Simulation summary

formula  space group  case  theory  remark  result
InGaZnO₄ (IGZO)  No. 10  Cr_Ga, Ga and Zn ordered in rows, charge 0, spin 3/2, about Cs symmetry, nucleus: Ga with 5 O at 1.86 to 2.20 Å, 3.36 Å from the atom with the most spin, mean of 2 alike  r²SCAN on HSE06 geometries  -  ⁶⁹Ga nuclear quadrupole coupling eQV_zz/h 12.9 MHz; spin density integrated over the atom's Voronoi cell 0.009 electrons
dried amorphous SiO2, with strained, exposed Si and 1.4 free OH per nm²  -  F atom (in C2F3O2; bonded to C; one of 3 alike) of reacted CF3COOH (split into C2F3O2 (on Si) and H (on O)), coverage 0.69 per nm²  PBEsol ΔSCF on r²SCAN+rVV10 geometries  not checked against measurements; one small patch, and a learned potential made the glass; the surface is metastable, as it has a lower form; other products may be lower  chemical shift ΔE_b of the fluorine 1s binding energy relative to fluorine bonded to carbon in CF₃COOH vapour -0.43 eV
m-hafnia  -  Ir_Hf, charge -3, atom: Ir with 4 O at 2.01 to 2.08 Å and 1 Hf at 2.66 Å, part of the defect  PBEsol ΔSCF on r²SCAN geometries  such values missed their lab check, which had only other elements; the frozen core may make Ir's shifts too large  Ir 4f core-level shift with respect to Ir_Hf in the -1 charge state -2.31 eV
Ru(0001), with a quarter layer of O in hcp hollows (2×2)  -  I atom (bonded to Hf) of intact adsorbed HfI4, coverage 0.99 per nm²  r²SCAN+rVV10  partly dissociated, with a bond stretched by over 18%; a bond of the surface opens  I–Hf bond length 2.75 Å; Δz above the uppermost heavy atom of the adsorbate-free surface 4.0 Å
SiH₂ adsorbed on H-terminated Si(100)-(2×1) with one H per dimer atom  -  intact molecule, surface coverage 0.85 nm^-2  RPBE-D3//r²SCAN+rVV10  not checked against measurements; at best metastable, as a reacted form is lower in r2SCAN+rVV10  adsorption energy, defined as E(adsorbate/surface) − E(surface) − E(free adsorbate) -1.07 eV